Computed values

Compound; Case; Theory; Remark; Result
substitutional Mn on Al sites at the Σ3 (112)[1-10] STGB in CsCl-structured RuAl; 1.15 solutes per nm² of boundary; GGA-PBEsol; the functionals differ on the solute's moment; manganese solute magnetic moment 1.84 μ_B
the aqueous cleavage of the Si-C bond of SiF3-CH3 (a cluster model of a low-k organosilicate) by OH⁻; 1 further explicit water, etchant at 1 mol/L, associative path; DLPNO-CCSD(T)/CBS//B3LYP-D4 plus ωB97M-V/SMD solvation; "this method missed its lab check; with so few waters the separated reactants lie too high, so the etchant seems too reactive"; "G(reactant complex) − G(separated reactants) at 25 °C 30.3 kJ mol⁻¹; first transition-state free energy with respect to infinitely separated reactants (silicon–oxygen bond formation and hydrogen transfer, 25 °C) 33.7 kJ mol⁻¹; G_rel of the intermediate (adduct, 25 °C, separated reactants as reference) -72.1 kJ mol⁻¹; Gibbs energy of the second transition state relative to the separated reactants (Si-O forms, Si-C breaks and H transfer, 25 °C) 81.3 kJ/mol; G(product complex) − G(separated reactants) at 25 °C -178.9 kJ mol⁻¹"